Calculated properties

Within r2SCAN+rVV10, a surface Zn atom (bonded to 2 O and F, and to 2 F of the adsorbate; 2.5 Å below the adsorbate-free surface's top heavy atom) beside reacted NF3 (split into NO (with O from the slab, with no bond to the surface) and 3 × F (on Zn)) on fluorinated wurtzite-phase ZnO(10-10) carrying 11.9 F/nm² (surface concentration Γ = 0.75 nm⁻²) (remark: the surface is metastable, as it has a lower form; other products may be lower) is found to have a Zn–O bond length of 2.00 angstrom, a Zn–F bond length of 2.11 angstrom, a length of the shortest zinc–fluorine bond to the adsorbate of 1.98 angstrom and a longest Zn–F(ads) bond length of 2.10 angstrom.